[r2SCAN+rVV10 on rev-vdW-DF2 geometries] bare W(110), ordered monolayer of the thiol C11H22S (R-SH → RS* + ½ H2, R = undec-10-enyl) (remark: this kind of calculation missed its lab check): most favourable monolayer density in terms of energy per molecule (of 3.54, 4.04 and 4.72) = 3.54 molecules/nm²
[r2SCAN+rVV10 on rev-vdW-DF2 geometries] clean Ta(110), ordered monolayer of the phosphonic acid C10H6F17O3P (R-PO(OH)2 → RPO3H* + ½ H2, R = 1H,1H,2H,2H-perfluorodecyl) (remark: this kind of calculation missed its lab check): most favourable monolayer density in terms of energy per molecule (of 2.61, 3.26 and 3.72) = 2.61 molecules/nm²
[r2SCAN+rVV10 on rev-vdW-DF2 geometries] bare rutile SnO2(110), ordered monolayer of the thiol C4H10S (R-SH → RS* + H*, R = butyl, H* on a surface anion) (remark: this kind of calculation missed its lab check; sensitive to the slab's thickness; at one density or more, the slab's gap closes, so charge may pass between its sides): most favourable monolayer density in terms of energy per molecule (of 2.33, 3.11 and 4.66) = 2.33 molecules/nm²
[BEEF-vdW on rev-vdW-DF2 geometries] clean Cu(111), ordered monolayer of the thiol C12H26S (R-SH → RS* + ½ H2, R = dodecyl) (remark: this kind of calculation missed its lab check; without the metal adatoms that real thiolates bind): most favourable monolayer density in terms of energy per molecule (of 3.64, 4.55 and 5.21) = 4.55 molecules/nm²
[r2SCAN+rVV10 on rev-vdW-DF2 geometries] clean (1̄11) surface of monoclinic ZrO₂, ordered monolayer of the phosphonic acid C6H7O3P (R-PO(OH)2 → RPO3H* + H*, R = phenyl, H* on a surface anion) (remark: this kind of calculation missed its lab check; at one density or more, protons moved, so the layer isn't quite the equation's product): packing density with the lower energy per molecule (2.25 vs. 4.51) = 2.25 molecules/nm²
[optB88-vdW on rev-vdW-DF2 geometries] adsorbate-free α-Al₂O₃(0001), ordered monolayer of the alcohol C8H18O (R-OH → RO* + H*, R = octyl, H* on a surface anion) (remark: this kind of calculation missed its lab check; at one density or more, protons moved, so the layer isn't quite the equation's product; at one density or more, a surface atom has sunk, which raises the work function, and another form may be as low): most favourable monolayer density in terms of energy per molecule (of 2.56, 3.41 and 5.11) = 5.11 molecules/nm²
[r2SCAN+rVV10 on rev-vdW-DF2 geometries] bare Ru(0001), ordered monolayer of the carboxylic acid C5H10O2 (R-COOH → RCOO* + ½ H2, R = butyl) (remark: this kind of calculation missed its lab check): most favourable monolayer density in terms of energy per molecule (of 3.97, 4.54 and 5.29) = 4.54 molecules/nm²
[BEEF-vdW on rev-vdW-DF2 geometries] bare TiN(100), ordered monolayer of the carboxylic acid C5H10O2 (R-COOH → RCOO* + ½ H2, R = butyl) (remark: this kind of calculation missed its lab check): most favourable monolayer density in terms of energy per molecule (of 3.2, 3.74 and 4.48) = 4.48 molecules/nm²
[rev-vdW-DF2] clean (1̄11) surface of monoclinic HfO₂, ordered monolayer of the sulfonic acid C10H5F17O3S (R-SO3H → RSO3* + H*, R = 1H,1H,2H,2H-perfluorodecyl, H* on a surface anion) (remark: this kind of calculation missed its lab check): packing density with the lower energy per molecule (2.29 vs. 3.44) = 2.29 molecules/nm²
[BEEF-vdW on rev-vdW-DF2 geometries] α-cristobalite SiO₂(101) surface with 4.9 single silanol groups per nm², ordered monolayer of the silanetriol C7H10O3Si (O-H* + R-Si(OH)3 → O-Si(OH)2R* + H2O, R = benzyl) (remark: this kind of calculation missed its lab check; the silanes aren't cross-linked): packing density with the lower energy per molecule (2.45 vs. 4.9) = 2.45 molecules/nm²
[optB88-vdW on rev-vdW-DF2 geometries] clean (001) surface of monoclinic WO₃, ordered monolayer of the carboxylic acid C5H10O2 (R-COOH → RCOO* + H*, R = butyl, H* on a surface anion) (remark: this kind of calculation missed its lab check; at one density or more, protons moved, so the layer isn't quite the equation's product): packing density with the lower energy per molecule (1.84 vs. 3.69) = 1.84 molecules/nm²
[optB88-vdW on rev-vdW-DF2 geometries] Si(111), with one H on each top Si atom, ordered monolayer of the alkyne C10H18 (Si-H* + R-C≡CH → Si-CH=CHR*, R = octyl) (remark: this kind of calculation missed its lab check): most favourable monolayer density in terms of energy per molecule (of 3.13, 3.91 and 5.21) = 3.91 molecules/nm²